{"compound": "Si–O bond cleavage in Si(OH)2F-OSi(OH)3 (a cluster model of SiO2) by NH2O⁻ in aqueous solution", "system": "extra explicit waters: 3, etchant: 1 M, mechanism: associative", "method": "ωB97M-V/SMD//B3LYP-D4", "remark": "this method missed its lab check", "Gibbs energy of the reactant complex relative to the separated reactants (25 °C) [kJ/mol]": -42.5, "Gibbs energy of the first transition state relative to the separated reactants (Si-O forms and H transfer, 25 °C) [kJ/mol]": -19.9, "Gibbs energy of the intermediate relative to the separated reactants (adduct, 25 °C) [kJ/mol]": -44.3, "Gibbs energy of the second transition state relative to the separated reactants (Si-O breaks, 25 °C) [kJ/mol]": 11.0, "Gibbs energy of the product complex relative to the separated reactants (25 °C) [kJ/mol]": -23.7}
{"compound": "SiF_ads on iridium (111)", "method": "RPBE//rev-vdW-DF2", "remark": "the same calculation in rev-vdW-DF2 missed its lab check", "formation energy (against HF(g), SiH4(g) and H2(g)) [eV]": -2.77}